Simulation summary

[r2SCAN] orthorhombic GdTiNbO6 [Pna21, No. 33] (remark: the magnetic order is undecided): max. atomic moment = 6.88 Bohr magnetons, magnetization = 0.00 T, lowest energy among non-FM spin configurations, referenced to FM = -1 meV per magnetic atom
[r2SCAN+rVV10] orthorhombic Y2AlO4I [Pbcm, No. 57]: bulk modulus B = 124 GPa
[r2SCAN] monoclinic Ba21OSe6S8F12 [Cm, No. 8]: net spin moment = 0.00 Bohr magnetons per atom
[r2SCAN] orthorhombic YCrWO6 [Pna21, No. 33]: shear modulus G = 99 GPa, Young's modulus (Y) = 251 GPa
[r2SCAN] thortveitite (Sc2Si2O7) [C2/m, No. 12], (110) slab: specific surface energy = 1.04 J/m^2
[r2SCAN] orthorhombic NiNb29N50 [Amm2, No. 38]: V/N = 12.8 A^3/atom
[r2SCAN] rhombohedral Pb3CuRu4O14 [R-3m, No. 166], neutral missing O atom: change in net magnetic moment per vacancy = 0.32 Bohr magnetons
[PBEsol] monoclinic Mg12Hf11CrB47C [Cm, No. 8]: V/N = 9.6 A^3/atom
[r2SCAN+U] infinite-layer SrCuO2 [P4/mmm]: E_form = -1.98 eV atom⁻¹
[r2SCAN] tetragonal Sc2GaSi2 [P4/mbm, No. 127], (211) slab: electron work function = 4.11 eV
[r2SCAN+rVV10] cubic Sr6Zn3Ga2Ge2Se16 [I213, No. 199]: V/N = 26.4 A^3/atom
[r2SCAN] cubic PtSi2 [Fm-3m, No. 225]: bulk modulus B = 169 GPa
[r2SCAN] monoclinic LaHfO3F [Pc, No. 7]: shear modulus G = 61 GPa, Young's modulus (Y) = 157 GPa
[r2SCAN] CoAu7As16 [P1]: shear modulus G = 31 GPa, Young's modulus (Y) = 80 GPa
[r2SCAN] orthorhombic SrMg2N2 [Pnma, No. 62], (001) slab (remark: on (001), next to Mg, N and Sr): r2SCAN final-state (FS) energy of H2 split into neighbouring adsorbates = -2.16 eV
[r2SCAN] Y4Sc3S8 [C2/m]: shear modulus G = 56 GPa, Young's modulus (Y) = 138 GPa